Calculated properties

We ran r²SCAN+rVV10 on an unsupported (101̄0) nanosheet of 6 cation layers taken from the wurtzite polymorph of GaN (P6_3mc) (2-by-1 cell, both faces clean) (remark: not checked against measurements) and found that its effective coordination number in cation layer 1 from the surface, averaged over both faces is 3.4, its effective coordination number in cation layer 2 from the surface, averaged over both faces is 4.0 and its effective coordination number in cation layer 3 from the surface, averaged over both faces is 4.0.